First-principles data

Calculations on Sc2CrN3 (I4/mmm) with rVV10 (remark: not the ground state) yield a net magnetization of 0.47 μB per atom. Calculations on LaAsS2 (Cm) with mTASK yield a calculated minimum direct band gap of 1.419 eV. With HSE06+D3(BJ), we obtain for Bi2Cl2I3Br (P1) a calculated energy band gap of 2.97 eV. Calculations on BaTiP2 (R-3m) with DFT-LDA yield a DOS near E_F (about ±0.2 eV) of 0.292 states/eV per atom and an average v_F of 5.024 10⁵ m/s. With GGA-PBEsol, we obtain for Y2PtTe (R3m) a C13 of 58.84 GPa, a C33 of 122.6 GPa, a C44 of 45.34 GPa, an unscreened plasma energy averaged over polarisation directions of 2.095 eV, a basal-plane Drude plasma energy ħω_p of 2.137 eV and a Drude plasma frequency for light polarized along c of 2.010 eV. Calculations on Zr3Zn (Pm-3m) with HSE (remark: without LO-TO splitting) yield a maximum zone-center phonon frequency (no LO-TO splitting) of 170 cm⁻¹. With WC, we obtain for ZnIn2SnN4 (I-42m) (remark: doubtful: it includes the strain energy of another functional's geometry) a ΔH_f of 0.00 eV atom⁻¹. With GGA-PBEsol, we obtain for CaNi3Al2 (P6/mmm) a ΔH_f of -0.47 eV atom⁻¹. Calculations on W4CuGa (I422) with MACE-MPA-0 (machine-learned potential) yield a C44 of 121.5 GPa, a ν_H of 0.371, an isotropic aggregate V_P of 5.026 km s⁻¹, a transverse acoustic velocity v_T in polycrystalline form of 2.277 km s⁻¹ and a θ_D^el of 311.1 K. Calculations on InB3N4 (P-4m2) with GFN1-xTB (tight binding) yield a mean atomic volume of 8.4 Å³/atom. Calculations on Rb2AuAgTe2 (C2/m) (in the Rb2AuAgSe2 lattice) with r²SCAN yield a static relative permittivity of 6.9. With r2SCAN+D3(BJ), we obtain for BiAs3S2Te4 (R3m) a frequency of the lowest Γ-point optical mode (negative values denote imaginary frequencies) of -89.54 cm⁻¹. Calculations on HgSc2SeTe3 (P1) with revM06 yield a mean atomic volume of 35.1 Å³/atom. With r²SCAN, we obtain for Ag3VS3Se (R3m) a mean atomic volume of 27.3 Å³/atom. With HSE, we obtain for GaAl2SbP2 (Cm) a calculated minimum direct band gap of 1.440 eV. With GGA-PBEsol, we obtain for Cs3RbCu2P2 (Pm) (remark: doubtful) a static relative permittivity of 13.9. With DFT-LDA, we obtain for TaNbPd2 (P4/mmm) (remark: doubtful) an average v_F of 4.913 10⁵ m/s. Calculations on Pt4AgTi3Cu2 (Pmmm) with BLYP yield a DOS near E_F (about ±0.4 eV) of 0.689 states/eV per atom. Calculations on BaSrSn2Se6 (Amm2) with GGA-PBEsol yield a frequency of the lowest Γ-point optical mode (negative values denote imaginary frequencies) of 26.81 cm⁻¹. Calculations on AlSbSiSe (P3m1) with r2SCAN+D3(BJ) yield a hole effective mass m_h* harmonically averaged over directions of 0.372 m_0. Calculations on beta-krypton difluoride (under 1 GPa) with r2SCAN+rVV10 yield a calculated minimum direct band gap of 3.455 eV. With r2SCAN+rVV10, we obtain for Sc3HfZr2Ni6 (C2/m) a mean atomic volume of 15.7 Å³/atom. Calculations on BP (P-6m2) with HSE03 (remark: doubtful: it includes the strain energy of another functional's geometry) yield an energy relative to zinc blende of 1465 meV/atom. Calculations on ordered Ge0.75Si0.25 (R3m) with PBEsol on HSE06 bands+SOC (remark: doubtful) yield an orientation-averaged electron mobility at 300 K of 989.8 cm²/(V s), a μ_e in the basal plane at 300 K of 879.5 cm²/(V s), a c-axis electron mobility μ_n (300 K) of 1211 cm²/(V s), an average electron mobility in the strained plane at 300 K of 879.5 cm²/(V s) and a mobility of electrons along the normal to the strained plane at T = 300 K of 1211 cm²/(V s). Experiment gives Ge0.75Si0.25 (alloy, Fd-3m) an electron mobility of 370 cm²/(V s) (2.9e+16 carriers per cm³).